First-principles data

crystal	symmetry	case	theory	remark	result
CdMgO8Zn6	Cm, No. 8	P atom occupying an O lattice site (site 2 of 6), site fraction 1/16	PBE+D3(BJ)	doubtful	net spin magnetic moment per cell 0.333 μ_B; largest local magnetic moment (spin contribution) 0.201 μ_B
(100) matlockite-type BrFPb surface	-	film thickness 6.2 Å	DFT-PBEsol	-	⟨dNN⟩ 2.619 Å; separation of the film's two opposite outermost atomic planes 4.248 Å; shortest nearest-neighbor distance 2.296 Å
AuCuO	Cmme, No. 67	Hg atom occupying a Cu lattice site, site fraction 1/8	DFT-PBEsol	-	lattice parameter b 6.346 Å; length of lattice vector c 4.511 Å
KBiS2	R-3m	(10-10) surface, 3.6 Å film	DFT-r2SCAN	-	E_vac − E_VBM 3.92 eV
(001) rock-salt yttrium bismuthide surface	Fm-3m, No. 225	film thickness 15.6 Å	DFT-PBE	-	work function φ 4.01 eV
Ca2PtZn	Amm2	(010) surface, 8.5 Å film	DFT (LDA)	-	work function φ 3.21 eV
alpha-Ta2C	P-3m1	(10-10) surface, 5.4 Å film	DFT-PBEsol	-	average DOS within approximately ±0.2 eV of the Fermi level 0.974 states/eV per atom
cubic barium zirconate	-	Fe atom occupying a Zr lattice site, 25% Fe substitution	DFT-PBEsol	-	net spin magnetic moment per cell 4 μ_B; largest local magnetic moment (spin contribution) 3.476 μ_B